DFT results

triclinic MgPdI4 (space group P-1) / DFT-LDA / V/N 31.4 A^3/atom
orthorhombic La2Bi2Ti3O12 (space group Aea2) / r2SCANh / V/N 12.8 A^3/atom
hexagonal Al2HfTe4 (space group P63/mmc) / r2SCAN+rVV10 / V/N 29.7 A^3/atom
orthorhombic BaMo2O4 (space group Pnma) / r2SCAN+U / V/N 13.5 A^3/atom